[DFT (r2SCAN)] NbTa4Ti2 [P-1], neutral tantalum-on-niobium antisite, calculated in a cell of 35 atoms: DOS near EF (about ±0.4 eV) = 1.319 states/eV per atom
[vdW-DF-cx] AlCr3Mn2S8 [R-3m]: largest on-site spin moment = 4.217 Bohr magnetons
[DFT (PBEsol)] Ge3Se2Te(010) [P2_1/m], 4.0-Å-thick slab: average nearest-neighbour interatomic distance = 2.565 Å, z_max − z_min of the slab's atomic positions = 2.177 Å, min. internuclear distance = 2.519 Å
[DFT (r2SCAN)] hcp Fe [P63/mmc], Mo substituting for Fe, 1 in 36 (remark: doubtful): DOS near EF (about ±0.4 eV) = 0.987 states/eV per atom, spin polarisation near the Fermi level = -64.81 %, cell spin magnetic moment = 94.28 Bohr magnetons, largest on-site spin moment = 2.888 Bohr magnetons